Cu (Fm-3m), Mg-B pair (Mg on Cu's site and interstitial B), 108-site supercell | RPBE on rescaled r²SCAN geometries (remark: not checked against measurements; the lone B has another site of nearly the same energy) | binding energy (most stable structure identified, positive for attraction and negative for repulsion) 0.164 eV